Q: What does binary-encounter-Bethe (BEB) theory on Hartree-Fock orbitals with an ωB97M-V threshold give for gaseous RhOCl2 (name: dichlorooxorhodium) (remark: not checked against measurements; Hartree-Fock's electronic state may differ from DFT's)?
A: The electron-impact total ionization cross section (TICS) at 100 eV is 10.9 Å², the electron-impact total ionization cross section (TICS) at 200 eV is 9.00 Å², the electron-impact total ionization cross section (TICS) at 500 eV is 5.46 Å² and the electron-impact total ionization cross section (TICS) at 1000 eV is 3.36 Å².

Task: estimate the HSE06 hybrid DFT result for Ge on Si's site next to interstitial N in diamond cubic Si [Fd-3m] (charge 0, spin 1/2, about Cs symmetry, nucleus: Si with 4 Si at 2.37 to 2.46 Å, 3.31 Å from the atom with the most spin).
Answer: net unpaired spin inside the atomic Voronoi polyhedron 0.052 electrons, s contribution to the site's PAW-sphere spin magnetisation 0.009 electrons and integrated d spin density inside the atomic PAW sphere 0.007 electrons